Y4ZrN5 (I4/m)
functional: DFT (r2SCAN)
calculated density: 6.13 g/cm^3
energy above the convex hull of competing phases: 9 meV per atom
crystal binding energy relative to isolated atoms: 6.58 eV per atom
electronic DOS g(EF): 0.15 per eV per atom

ordered ZnSiAs₁.₅P₀.₅ (C2, no. 5)
functional: hybrid DFT (HSE06)
theoretical E_gap: 1.76 eV

GaNi₅Fe₂ (Fmmm, no. 69), (110) slab
functional: PET-MAD, on structures that it relaxed and DFT didn't
remark: on (110), with the saddle 0.14 eV below the gas
energy barrier for dissociating gaseous H₂O on the surface from a machine learning force field (MLFF), with structures optimised by the same model: 0.00 eV

ordered ZnSe₀.₈S₀.₂ (I-4, no. 82)
functional: DFT (r2SCAN)
total magnetic moment per atom: 0.00 Bohr magnetons per atom

Pd₅TbGe (P4/mmm, no. 123)
functional: DFT (r2SCAN)
remark: 4f moments left out
total magnetic moment per atom: 0.00 Bohr magnetons per atom

CNSOF₅ (P-1, no. 2), (110) slab
functional: r2SCAN+rVV10
surface energy σ: 0.12 J/m^2

ordered BaHf₀.₅Ti₀.₅O₃ (Fm-3m, no. 225)
functional: hybrid DFT (HSE06)
theoretical E_gap: 4.02 eV
lab value: BaHf0.5Ti0.5O3 (alloy, amorphous): optical gap = 4.6 eV (film, spectroscopic ellipsometry)

WBi₂O₆ (Aea2, no. 41), (110) slab
functional: band alignment in G0W0 (on r2SCAN's bands)
remark: a learned potential puts a cut that couldn't be used 0.11 J/m² lower
ionization energy (G0W0): 7.04 eV
depth of the G0W0 quasiparticle conduction band edge below the vacuum level: 3.61 eV
G0W0 valence band offset (hole barrier) from GaAs at the most stable surface: 1.31 eV
minimum carrier injection barrier from GaAs in G0W0: 0.55 eV
E_CBM − E_CBM(GaAs) for the most stable facet in G₀W₀: 0.55 eV

BaIn2Te2S2 (Cccm)
functional: r2SCAN+rVV10
hole polaron level above the VBM: 0.35 eV
self-trapping energy EST of a hole: 0.025 eV

rutile RhO₂, (310) slab
functional: DFT (r2SCAN)
surface energy σ: 1.85 J/m^2

1T-GeTe₂, (11-20) slab
functional: r2SCAN+rVV10
surface energy σ: 0.14 J/m^2

HgGd₂ (I4/mmm, no. 139)
functional: DFT (r2SCAN)
total magnetic moment per atom: 5.38 Bohr magnetons per atom

LaHfSbO6 (P312), (0001) surface
functional: band alignment (HSE06, as a correction to r2SCAN)
remark: about 2.1 eV more on a face of like energy
valence-band discontinuity ΔEv seen by holes from cubic SiC (HSE06 hybrid functional): -0.41 eV

Bi3InS6 (P21/m)
functional: hybrid DFT (HSE06)
theoretical lowest direct bandgap: 2.13 eV
theoretical SOC-corrected band gap: 1.66 eV

Ir₇Ni₃ (C2/m, no. 12)
functional: DFT (r2SCAN)
calculated density: 18.96 g/cm^3
energy above the convex hull of competing phases: 70 meV per atom
crystal binding energy relative to isolated atoms: 6.33 eV per atom
electronic DOS g(EF): 0.95 per eV per atom

chalcopyrite InCuS₂
functional: DFT (r2SCAN)
total magnetic moment per atom: 0.00 Bohr magnetons per atom